At the r2SCAN level, Co6Rh3IrRu4 (space group No. 6) (remark: doubtful: it includes the strain energy of another functional's geometry) shows a mixing enthalpy with respect to R3m Ru2Rh2Co3 and R3m Ru2Ir2Co3 of -3.159 meV atom⁻¹.